Computed values

1. Pb₂ZnTeO₆ (R-3, no. 148): r2SCAN formation energy from the elements -1.3 eV per atom